Re in P63/mmc, I1 stacking fault on (0001), under 3% tensile strain along the plane's normal, counting the work against that constant stress / PBEsol on r2SCAN geometries (remark: not checked against measurements) / fault energy: 72.6 mJ/m²
WSi2 (tungsten disilicide) in I4/mmm, stacking fault on (110), displacement vector 1/4[1-11], under 2% biaxial compression in the fault plane / DFT (r2SCAN) (remark: this method missed its lab check) / fault energy: 578 mJ/m²
GaNi3 in Pm-3m, coherent twin boundary on (111) / RPBE on r2SCAN geometries (remark: not checked against measurements) / fault energy: 15.8 mJ/m²
BAs (boron arsenide) in F-43m, coherent twin boundary on (111), rotational twin, 3% out-of-plane tensile strain, constant-stress energetics (work against the stress included) / PBEsol on r2SCAN geometries (remark: not checked against measurements) / fault energy: -14.8 mJ/m²
Ta (tantalum) in Im-3m, coherent twin boundary on (112), laterally shifted from the ideal geometry, under 2% biaxial tension in the fault plane / RPBE on r2SCAN geometries (remark: not checked against measurements) / fault energy: 234 mJ/m²
InN in P63mc, inversion domain boundary of the type IDB* on (10-10), with 10×10²⁰ free holes per cm³ / HSE06 on r2SCAN geometries (remark: not checked against measurements; the cell has little or no gap) / fault energy: 194 mJ/m²
GaN (gallium nitride) in P6_3mc, I1 stacking fault on (0001), hole concentration 2×10²⁰ cm⁻³ / DFT (r2SCAN) (remark: not checked against measurements) / fault energy: 25.0 mJ/m²
SiC (silicon carbide) in F-43m, intrinsic stacking fault on (111), at an electron carrier density ne of 10×10^20 cm^-3 / LDA on r2SCAN geometries (remark: not checked against measurements) / fault energy: 62.6 mJ/m²
GaP (gallium phosphide) in F-43m, intrinsic stacking fault on (111), 2% biaxial compressive strain in the plane / PBEsol on r2SCAN geometries (remark: not checked against measurements) / fault energy: 22.2 mJ/m²
ZnSe (zinc selenide) in F-43m, shifted antiphase boundary on (110), after a lateral shift from the ideal structure / DFT (r2SCAN) (remark: not checked against measurements) / fault energy: 440 mJ/m²
Ir (iridium) in Fm-3m, extrinsic stacking fault on (111) / PBEsol on r2SCAN geometries (remark: not checked against measurements) / fault energy: 364 mJ/m²
AlAs (aluminum arsenide) in F-43m, antiphase boundary on (110), laterally shifted from the ideal geometry, p = 2×10²⁰ cm⁻³ / DFT (r2SCAN) (remark: not checked against measurements) / fault energy: 934 mJ/m²
CdTe in F-43m, antiphase boundary on (110), after sliding sideways from the ideal structure, under 3% compressive strain along the plane's normal, counting the work against that constant stress / HSE06 on r2SCAN geometries (remark: not checked against measurements) / fault energy: 1028 mJ/m²
AlN in P63mc, I1 stacking fault on (0001), with 2×10²⁰ free holes per cm³ / HSE06 on r2SCAN geometries (remark: not checked against measurements) / fault energy: 115 mJ/m²
GaSb (gallium antimonide) in F-43m, antiphase boundary on (110), hole concentration 2×10²⁰ cm⁻³ / DFT (r2SCAN) (remark: not checked against measurements) / fault energy: 189 mJ/m²
intrinsic-type stacking fault lying on (111) in substitutionally disordered ZB-Ga0.75Al0.25As, in the absence of segregation / DFT (r2SCAN) (remark: this method missed its lab check) / fault energy: 44.1 mJ/m²